fluorite-type CoSi2 in Fm-3m, neutral N interstitial, 24-atom cell | DFT-PBE | density of states within about 0.4 eV of the Fermi level: 0.311 states/eV per atom